formula, symmetry, functional, result
CuAu-ordered Ga2AsP, P-4m2, r2SCAN meta-GGA, calculated density 4.76 g/cm3; energy above the lowest-energy combination of other phases 8 meV atom⁻¹
orthorhombic EuMgPd, Pnma, r2SCAN meta-GGA, calculated density 6.68 g/cm3; energy above the lowest-energy combination of other phases -28 meV atom⁻¹; E_coh per atom 3.26 eV/atom; density of states at the Fermi energy 0.59 per eV per atom
triclinic RhZr7Ge8O32, P1, r2SCAN meta-GGA, calculated density 6.07 g/cm3; energy above the lowest-energy combination of other phases 61 meV atom⁻¹; E_coh per atom 6.05 eV/atom
triclinic Cs8Cu16IrV7Se32, P1, r2SCAN+rVV10, calculated density 5.16 g/cm3; energy above the lowest-energy combination of other phases 29 meV atom⁻¹; E_coh per atom 3.92 eV/atom